Calculated properties

compound & symmetry & case & functional & remark & result \\
\hline
Ti5Co4Ag & No. 123 & - & EAM (force field) & doubtful: it relaxed to a cell whose proportions differ from the given one's by over 8% & elastic stiffness constant C44 79.08 GPa; isotropic Poisson ratio (VRH) 0.360; longitudinal wave velocity of the polycrystalline aggregate 5.291 km/s; transverse elastic wave velocity in the polycrystal 2.473 km/s; Debye temperature from elastic constants 336.8 K \\
Ca2LaInSi & I4mm & -1.5% biaxial strain in the (001) plane, other dimensions held & r2SCAN & - & electronic density of states near the Fermi level (within about 0.2 eV) 0.925 states/eV per atom; strain-induced change in total energy 4.111 meV/atom; half-trace of the in-plane stress tensor (compression negative) -1.481 GPa \\
TaWCo6 & No. 25 & - & EAM (force field) & - & volume per atom 12.2 A^3/atom \\
KHgBr3 & No. 221 & on the lattice of TlHgBr3 & LDA & - & electronic density of states near the Fermi level (within about 0.2 eV) 0.172 states/eV per atom \\
Zr8Co3Cu & C222 & -1% biaxial strain in the (010) plane & EAM (force field) & - & strain-induced change in total energy 2.318 meV/atom; half-trace of the in-plane stress tensor (compression negative) -2.081 GPa \\
NbWMo2Se8 & Imm2 & - & r²SCAN+D3(BJ) & - & theoretical density 7.311 g/cm3; average nearest-neighbor distance 2.535 Å; lattice parameter along the a axis 3.344 Å; length of lattice vector b 25.82 Å; unit-cell edge length c 5.789 Å; mean distance d_avg of the 6 nearest atoms from the Nb site 2.573 Å \\
Rh3PtAl4 & Pmmm & - & LDA & doubtful: it includes the strain energy of another functional's geometry & formation energy from the elements -1.06 eV atom⁻¹ \\
La5Cd2Sn & I4/mcm & -3.6% biaxial strain in the (001) plane & HSE06 & - & volume per atom 32.7 A^3/atom \\
Cd4MgIn3 & No. 166 & - & PBEsol & without LO-TO splitting & highest optical phonon frequency at Γ 156 cm^-1 \\
MgCuZn2Se4 & No. 121 & - & r2SCAN & - & electronic density of states near the Fermi level (within about 0.2 eV) 0.658 states/eV per atom \\
TiTaGe & No. 129 & - & PBEsol & - & electronic density of states near the Fermi level (within about 0.2 eV) 0.593 states/eV per atom \\
MnRu8Pt2Pd & No. 38 & - & MACE-MPA-0 (machine-learned potential) & not the ground state & formation energy from the elements 0.08 eV atom⁻¹ \\
C2ZnN2 & No. 122 & at 12 GPa & HSE06+D3 & - & theoretical smallest direct gap 6.233 eV \\
Ti2N2S & Cmc21 & -2% uniaxial strain along [001] & HISS & - & theoretical smallest direct gap 2.536 eV \\
WC & No. 194 & - & r2SCAN & - & optical reflectivity at a wavelength of 589 nm 57.00 %; refractive index n (λ = 589 nm) 3.877; optical constant k at λ = 589 nm 3.505; refractive index n (λ = 193 nm) 1.942; optical constant k at λ = 193 nm 2.107 \\
MgIn2SnO6 & No. 164 & - & SCAN0 & - & theoretical smallest direct gap 2.456 eV; median energy of optical excitations 10.23 eV \\
Pd7In & No. 139 & -1.5% uniaxial strain along [001] & PBEsol & - & volume per atom 15.0 A^3/atom \\
Ni2Rh2Al5Si3 & No. 42 & - & r2SCAN & - & volume per atom 14.9 A^3/atom \\
Al2Ga2N3As & No. 156 & -3.6% uniaxial strain along [0001] & HSE06 & - & theoretical band gap Eg 0.00 eV \\
CdPb4Se3Te2 & No. 8 & - & PBEsol & - & Debye temperature from elastic constants 180.2 K; orientationally averaged effective hole mass (harmonic average) 0.164 m₀ \\
Cs4CrS4 & I-42m & - & MACE-MPA-0+D3(BJ) (machine-learned potential) & - & volume per atom 36.3 A^3/atom \\
Mo4HfSiN2 & No. 187 & - & r²SCAN+rVV10 & - & formation energy from the elements -0.16 eV atom⁻¹ \\
Sc4ZrFe5 & P4/mmm & at 4 GPa & HSE06 & doubtful & theoretical band gap Eg 0.00 eV \\
ordered Cd0.25Zn0.75Te & No. 115 & - & PBEsol & - & G_Hill 21.15 GPa; Hill Young's modulus EH 55.38 GPa; elastic stiffness constant C11 81.61 GPa; elastic stiffness constant C12 23.93 GPa; elastic stiffness constant C13 39.33 GPa \\